Calculated properties

According to DFT (r2SCAN), the (110) surface of Au4Al3 [I4/mmm] (12.2 Å film) has a surface energy of 0.7 J m⁻².

At the WC level, the (11-20) facet of rhombohedral Ca4Ag2ZnGa [R-3m] (12.8-Å-thick slab) (remark: doubtful: it includes the strain energy of another functional's geometry) shows a surface energy of 0.9 J m⁻².

According to r2SCAN+D3(BJ), the (100) facet of tetragonal Ti5Zn2Al [I4/mmm] (9.9-Å-thick slab) (remark: doubtful: it includes the strain energy of another functional's geometry) has a surface energy of 2.3 J m⁻².

At the HSE12s level, the (110) facet of tetragonal V5Cr3 [P4/mmm] (10.2-Å-thick slab) (remark: doubtful: it includes the strain energy of another functional's geometry) shows a surface energy of 3.0 J m⁻².

At the DFT (r2SCAN) level, the (010) facet of orthorhombic Mg3Pd3Ga2 [Cmcm] (9.9-Å-thick slab) shows a surface energy of 1.0 J m⁻².

According to DFT (r2SCAN), the (010) facet of orthorhombic Zr3TiVN5 [Imm2] (8.9-Å-thick slab) (remark: not the ground state) has a surface energy of 1.5 J m⁻².

At the DFT (PBEsol) level, the (10-10) facet of trigonal WTi2O6 [P-31m] (8.6-Å-thick slab) shows a surface energy of 1.4 J m⁻².

At the DFT (r2SCAN) level, the (100) surface of RhCu3 [I4/mmm] (7.3 Å film) shows a surface energy of 1.9 J m⁻².